DFT results

compound, system, functional, remark, result
amorphous 2:1:1 indium-gallium-zinc oxide, "O atom (bonded to 3 In and 1 Ga; 2.99 Å from the defect) at an O vacancy (charge 0; the missing O was bonded to 3 In and 1 Zn; nearest metals Zn at 1.7 Å, In at 2.1 Å, In at 2.1 Å, In at 2.6 Å and In at 3.5 Å)", DFT-r2SCAN, such values missed their lab check; a learned potential made the glass, ¹⁷O quadrupolar coupling constant C_Q -2.76 MHz; η (EFG) 0.87
amorphous 1:2:1 indium-gallium-zinc oxide, "O atom (bonded to 1 Ga and 2 Zn at 1.88 to 1.95 Å), defect-free quenched configuration #4", r2SCAN with semicore states, such values missed their lab check; a learned potential made the glass, ¹⁷O quadrupolar coupling constant C_Q 4.97 MHz